PET-OMat-S (machine-learned potential) gives Ru4IrNi (space group P3m1, no. 156) a lowest optical phonon frequency at Γ (imaginary shown as negative) of 74.20 cm-1.

PET-OMat-S (machine-learned potential) gives NiAuCu3In (space group P-6m2, no. 187) a lowest optical phonon frequency at Γ (imaginary shown as negative) of -56.08 cm-1.

MACE-MPA-0 (machine-learned potential) predicts that MoMnCoZn (space group F-43m, no. 216) has a lowest optical phonon frequency at Γ (imaginary shown as negative) of 152.2 cm-1.

Stillinger-Weber (force field) predicts that Hg2ZnSTe2 (space group I-4m2, no. 119) has a lowest optical phonon frequency at Γ (imaginary shown as negative) of 52.17 cm-1.

MACE-MPA-0 (machine-learned potential) gives MnAl2TiO6 (space group R3, no. 146) (remark: not the ground state) a lowest optical phonon frequency at Γ (imaginary shown as negative) of 165.4 cm-1.

rigid-ion Morse (force field) gives BaCaTi2O6 (space group Pmm2, no. 25) (remark: doubtful) a lowest optical phonon frequency at Γ (imaginary shown as negative) of 88.13 cm-1.

r2SCAN gives HgZnS2 (space group P63mc, no. 186) a lowest optical phonon frequency at Γ (imaginary shown as negative) of 26.01 cm-1.

PBEsol predicts that CdHg2ZnS4 (space group P3m1, no. 156) has a lowest optical phonon frequency at Γ (imaginary shown as negative) of 20.94 cm-1.

LDA predicts that PdHgIn4 (space group P4/mmm, no. 123) has a lowest optical phonon frequency at Γ (imaginary shown as negative) of 54.78 cm-1.

SevenNet-0 (machine-learned potential) predicts that UIrGa5 (space group P4/mmm) (+1.5% uniaxial strain along [100]) has a lowest optical phonon frequency at Γ (imaginary shown as negative) of 69.57 cm-1.

PET-OMat-S (machine-learned potential) gives Mo5Al2C3 (space group R-3m, no. 166) a lowest optical phonon frequency at Γ (imaginary shown as negative) of 63.10 cm-1.

LDA gives Hf5Fe4Ga (space group P4/mmm) a lowest optical phonon frequency at Γ (imaginary shown as negative) of 41.07 cm-1.

SevenNet-l3i5 (machine-learned potential) predicts that BaSrRhH5 (space group Imm2, no. 44) has a lowest optical phonon frequency at Γ (imaginary shown as negative) of 84.94 cm-1.

PBEsol predicts that Ag2Co5Cu (space group Cmmm, no. 65) has a lowest optical phonon frequency at Γ (imaginary shown as negative) of 38.02 cm-1.

CHGNet 0.3.0+D3(BJ) (machine-learned potential) gives C6H10N2O4 (space group Ibam, no. 72) (under 3 GPa) a lowest optical phonon frequency at Γ (imaginary shown as negative) of 22.69 cm-1.

PET-OMat-S (machine-learned potential) gives BaCuPb2 (space group Cmcm) a lowest optical phonon frequency at Γ (imaginary shown as negative) of 18.49 cm-1.

PBEsol predicts that Ba2Lu2O5 (space group P4/mmm, no. 123) has a lowest optical phonon frequency at Γ (imaginary shown as negative) of -34.19 cm-1, an ε∞ (isotropic average) of 4.445, an isotropically averaged refractive index n(λ → ∞) of 2.108 and an optical anisotropy Δn (ne − no) of 0.033.

PBEsol predicts that MgHgCdS3 (space group P3m1, no. 156) (fixed MgHgZnS3 cell) has a lowest optical phonon frequency at Γ (imaginary shown as negative) of 14.05 cm-1.

WC predicts that Cd3BN3 (space group P4/mmm, no. 123) has a lowest optical phonon frequency at Γ (imaginary shown as negative) of 51.76 cm-1.

SevenNet-l3i5 (machine-learned potential) predicts that MgCdO2 (space group P4/nmm, no. 129) has a lowest optical phonon frequency at Γ (imaginary shown as negative) of 75.64 cm-1.

PET-MAD-S 1.6 (machine-learned potential) gives Mg2CdZnTe4 (space group Cm) a lowest optical phonon frequency at Γ (imaginary shown as negative) of 37.06 cm-1.

MACE-MPA-0 (machine-learned potential) gives KNaUCl6 (space group Cm, no. 8) a lowest optical phonon frequency at Γ (imaginary shown as negative) of 25.65 cm-1.

MACE-MPA-0 (machine-learned potential) predicts that Nb7W6O30 (space group P3, no. 143) has a lowest optical phonon frequency at Γ (imaginary shown as negative) of -197.2 cm-1.

rVV10 gives CAl4I6O (space group R3m, no. 160) a lowest optical phonon frequency at Γ (imaginary shown as negative) of -91.63 cm-1.

rev-vdW-DF2 gives β-indium monoselenide (biaxial ε∥ = +2%, (0001) plane) a lowest optical phonon frequency at Γ (imaginary shown as negative) of 18.58 cm-1.

SevenNet-0+D3(BJ) (machine-learned potential) gives C5H7N3O3 (space group P21/c, no. 14) a lowest optical phonon frequency at Γ (imaginary shown as negative) of 27.83 cm-1.

SevenNet-l3i5 (machine-learned potential) gives ScNi4Cu (space group F-43m, no. 216) a lowest optical phonon frequency at Γ (imaginary shown as negative) of 105.3 cm-1.

MACE-MPA-0 (machine-learned potential) predicts that TaNi2Al5 (space group I4/mmm, no. 139) has a lowest optical phonon frequency at Γ (imaginary shown as negative) of 113.0 cm-1.

r2SCAN gives Ni2Mn (space group P-3m1, no. 164) (remark: not the ground state; doubtful) a lowest optical phonon frequency at Γ (imaginary shown as negative) of 142.3 cm-1.

PBEsol gives HfCo2P2 (space group I4/mmm, no. 139) a lowest optical phonon frequency at Γ (imaginary shown as negative) of 125.2 cm-1.

PBEsol gives NbW2Pt2Al4 (space group C222, no. 21) a lowest optical phonon frequency at Γ (imaginary shown as negative) of -61.33 cm-1.

PBEsol predicts that PdCuGa2 (space group P4/mmm, no. 123) has a lowest optical phonon frequency at Γ (imaginary shown as negative) of 88.58 cm-1.